Calculations on monoclinic C24H12Cl4FeO10S8 [C2/m] with r²SCAN+rVV10 yield a shortest Fe–O distance of 2.03 Å. With r2SCAN meta-GGA, we obtain for tetragonal TiPd6Sb [P4/mmm] a G of 65.2 GPa, an elastic modulus of 174 GPa, a lateral contraction ratio ν of 0.34, a mass density of 10.8 g/cm^3, a bulk modulus B of 177 GPa and an A^U of 0.47. Calculations on Sc2AsP [P4/mmm] with r2SCAN meta-GGA yield an unscreened intraband plasma energy of 2.45 eV, a lowest bare plasma energy over all polarisations of 2.39 eV, a position of the lowest plasmon resonance of 0.64 eV, a spectral width of the transmission window above the plasmon of 0.00 eV, an absorptance averaged over the solar spectrum in the opaque limit of 58 % and a luminous transmittance T_lum for a 10 nm thin film of 32 %. With r²SCAN+U shifted to the HSE06 gap, we obtain for tetragonal MnGaTaO6 [P42nm] a long-wavelength refractive index of 2.33, an electronic dielectric constant of 5.45, a n(589 nm) of 2.45, a long-wavelength refractive-index anisotropy of 0.125, an optical anisotropy Δn (589 nm) of 0.128 and a direct absorption onset at α = 1 μm⁻¹ of 3.31 eV.